DFT-r2SCAN run on one N atom replacing one O atom in amorphous In-Ga oxide (In:Ga atomic ratio 2:1), charge +1, as N bonded to an O, with O bonded to In at 2.20 Å, and N bonded to Ga at 1.87 Å, Ga at 1.93 Å, In at 2.13 Å (remark: a learned potential made the glass) finished: O–N distance = 1.490 Å, highest harmonic frequency from a partial Hessian of the defect atoms only = 834 cm^-1, Bader partial charge on that oxygen = -0.84 e, Bader partial charge on that nitrogen = -0.96 e